Simulation summary

[HSE] trigonal tellurium (space group P3_121, trigonal), Br_Te: distance between Br and its nearest neighbor Te in the +1 charge state = 2.89 Å, Br off-site displacement, q = +1 = 0.55 Å, distance between Br and its nearest neighbor Te in the 0 charge state = 2.69 Å, Br off-site displacement, q = 0 = 0.51 Å, distance between Br and its nearest neighbor Te in the -1 charge state = 2.63 Å, Br off-site displacement, q = -1 = 0.68 Å